ωB97M-V//r2SCAN+rVV10 run on a-SiO2 with a surface OH coverage of 4.1 per nm², CF3COOH adsorbed, cell footprint 1.45 nm² (remark: not checked against measurements; one patch of a glass that a learned potential made; the slab has a lower form) finished: molecular adsorption energy (negative if bound) = -0.98 eV